{"compound": "the gas-phase dissociative electron attachment e⁻ + ScH(NEtMe)2 → ScH(NEtMe)⁻ (rearranged) + NEtMe", "method": "B2GP-PLYP-D3(BJ)//ωB97X-D3(BJ)", "remark": "not checked against measurements", "reaction threshold energy from thermochemistry at 0 K [eV]": 3.31}
{"compound": "the gas-phase dissociative electron attachment e⁻ + Fe(CO)(NO)2 → Fe(NO)2⁻ + CO", "method": "ωB97M-V//ωB97X-D3(BJ)", "remark": "not checked against measurements; spin-contaminated", "reaction threshold energy from thermochemistry at 0 K [eV]": -0.90}
{"compound": "gas-phase DEA channel Fe(CO)3(PH3) + e⁻ → Fe(CO)2(PH3)⁻ + CO", "method": "CCSD(T)//ωB97X-D3(BJ)", "remark": "not checked against measurements; some of this molecule's thresholds have a large triples correction; a ground state's spin is unsure; spin-contaminated", "reaction threshold energy from thermochemistry at 0 K [eV]": 0.53}
{"compound": "gas-phase dissociative electron attachment e⁻ + SnEtCl3 → SnEtCl2 + Cl⁻", "method": "CCSD(T)//ωB97X-D3(BJ)", "remark": "not checked against measurements", "reaction threshold energy from thermochemistry at 0 K [eV]": 0.24}
{"compound": "gas-phase ion-pair formation e⁻ + InCl2(hfac) → InCl2⁺ + hfac⁻ + e⁻", "system": "hfac: hexafluoroacetylacetonato", "method": "PBE0-D3(BJ)//ωB97X-D3(BJ)", "remark": "not checked against measurements", "reaction threshold energy from thermochemistry at 0 K [eV]": 7.81}
{"compound": "the gas-phase dissociative electron attachment e⁻ + InBr3(SMe2) → InBr2(SMe2) + Br⁻", "method": "CCSD(T)//ωB97X-D3(BJ)", "remark": "not checked against measurements", "reaction threshold energy from thermochemistry at 0 K [eV]": 0.17}
{"compound": "the gas-phase dissociative electron attachment e⁻ + Ti(iPr)Cl3 → Ti(iPr)Cl2 + Cl⁻", "method": "CCSD(T)//ωB97X-D3(BJ)", "remark": "not checked against measurements; some of this molecule's thresholds have a large triples correction", "reaction threshold energy from thermochemistry at 0 K [eV]": 0.90}
{"compound": "the gas-phase dissociative ionization e⁻ + Pt(OH)(Me-amd) → Pt(OH) + Me-amd⁺ (rearranged) + 2 e⁻", "system": "Me-amd: N,N'-dimethylacetamidinato", "method": "PBE0-D3(BJ)//ωB97X-D3(BJ)", "remark": "not checked against measurements", "reaction threshold energy from thermochemistry at 0 K [eV]": 12.04}
{"compound": "gas-phase dissociative electron attachment e⁻ + CrO2(OH)(OiPr) → CrO2(OiPr)⁻ + OH", "method": "ωB97M-V//ωB97X-D3(BJ)", "remark": "not checked against measurements; the double hybrid and the other functionals disagree", "reaction threshold energy from thermochemistry at 0 K [eV]": 0.52}
{"compound": "gas-phase dissociative ionization e⁻ + Hf(allyl)(NMe2)3 → Hf(NMe2)3⁺ + allyl + 2 e⁻", "method": "ωB97M-V//ωB97X-D3(BJ)", "remark": "not checked against measurements", "reaction threshold energy from thermochemistry at 0 K [eV]": 8.30}
{"compound": "gas-phase dissociative ionization e⁻ + Zn(SMe)2 → Zn(SMe) + SMe⁺ (rearranged) + 2 e⁻", "method": "CCSD(T)//ωB97X-D3(BJ)", "remark": "not checked against measurements", "reaction threshold energy from thermochemistry at 0 K [eV]": 11.26}
{"compound": "gas-phase dissociative electron attachment e⁻ + SiCl2(NEt2) → SiCl2⁻ + NEt2", "method": "CCSD(T)//ωB97X-D3(BJ)", "remark": "not checked against measurements", "reaction threshold energy from thermochemistry at 0 K [eV]": 1.12}
{"compound": "Cl-loss channel forming GaCl(NiPr2)⁻ in DEA to gaseous GaCl2(NiPr2)", "method": "r2SCAN-D4//ωB97X-D3(BJ)", "remark": "not checked against measurements", "reaction threshold energy from thermochemistry at 0 K [eV]": 2.12}
{"compound": "gas-phase dissociative electron attachment e⁻ + PtCl2(PMe3) → PtCl(PMe3) + Cl⁻", "method": "ωB97M-V//ωB97X-D3(BJ)", "remark": "not checked against measurements; includes a large, rough spin-orbit shift", "reaction threshold energy from thermochemistry at 0 K [eV]": -0.24}
{"compound": "gas-phase dissociative ionization e⁻ + Si(NMe2)(OMe) → Si(OMe) + NMe2⁺ (rearranged) + 2 e⁻", "method": "r2SCAN-D4//ωB97X-D3(BJ)", "remark": "not checked against measurements", "reaction threshold energy from thermochemistry at 0 K [eV]": 9.72}
{"compound": "gas-phase ion-pair formation e⁻ + Mg(SiMe3)Cl → Mg(SiMe3)⁺ + Cl⁻ + e⁻", "method": "ωB97M-V//ωB97X-D3(BJ)", "remark": "not checked against measurements", "reaction threshold energy from thermochemistry at 0 K [eV]": 7.00}